Computed values

vdW-DF gives NbCr2Ga (Ama2) (remark: doubtful: it includes the strain energy of another functional's geometry) a formation energy from the elements of 0.13 eV per atom.